Calculated properties

* Li2Cu2TiS4 in I-42m, (001) surface, 5.6 Å film: HISS calculated band gap 3.08 eV
* Ga4Al2P3As3 in Pm, Sn(Al) center (next to 2 As and 2 P), 1 in 4: r²SCAN+rVV10 substitution energy 2.22 eV